r²SCAN+rVV10 gives tetragonal ZnGeAs₂(110) grown on tetragonal InGaSb₂(100) [zincblende (110)] a work of separation W_sep of 0.80 J/m^2, a minimum interfacial distance of 2.44 Å and an interface dipole potential step ΔV of 0.32 eV.

r²SCAN+rVV10 predicts that tetragonal HfO₂(001) grown on tetragonal Zr₃GeO₈(001) has a work of separation W_sep of 3.32 J/m^2, a minimum interfacial distance of 2.14 Å and an interface dipole potential step ΔV of 0.46 eV.